Computed values

Calculations on Ag incorporated on the Zn sublattice (AgZn) in ZnO (charge +1, spin 1, about Cs symmetry, nucleus: Ag with 4 O at 2.08 to 2.13 Å, part of the defect and with the most spin) with r2SCAN on HSE06 geometries (remark: transition-metal guests' couplings missed their lab check; the orbital term is left out, and may be large) yield an isotropic ¹⁰⁷Ag hyperfine coupling a of 55.3 MHz and an axial ¹⁰⁷Ag hyperfine coupling b (A∥ = a + 2b) of -3.72 MHz.